Q: What does LDA give for the (100) face of Ti2Ni2Ga (space group P4/mbm, no. 127) (10.0 Å film)?
A: The work function φ is 3.80 eV.

Q: What does r²SCAN give for the (100) surface of MgTi2Ga2 (space group P4/mbm) (6.9 Å film)?
A: The mean nearest-neighbour distance is 2.635 Å, the slab thickness between the outermost nuclei is 5.511 Å and the shortest interatomic distance is 2.589 Å.